First-principles data

vdW-DF gives NaKCoF4 (I4mm) a density of states within about 0.2 eV of the Fermi level of 0.720 states/eV per atom, a spin polarisation near the Fermi level of -99.76 % and a largest spin moment on one atom of 2.669 μB.
DFT (PBEsol) gives Ag2H2OS (Pm) (on the lattice of Na2H2OS) (remark: doubtful) a density of states within about 0.2 eV of the Fermi level of 0.058 states/eV per atom.